Simulation summary

When GeSiB₅ (P2₁/c, monoclinic) is calculated with DD-RSH-CAM with spin-orbit coupling, the theoretical energy band gap is 2.06 eV.
When NdRuGe (P4/nmm, tetragonal) is calculated with DFT (r2SCAN) (remark: 4f levels left out), the theoretical energy band gap is 0.00 eV.
We ran r²SCAN+rVV10 on LiSbTe₂ (R3̄m, rhombohedral) and found that its theoretical energy band gap is 0.95 eV.
When BiNb₇Mo₄O₃₂ (P1, triclinic) is calculated with hybrid DFT (HSE06), the theoretical energy band gap is 2.64 eV.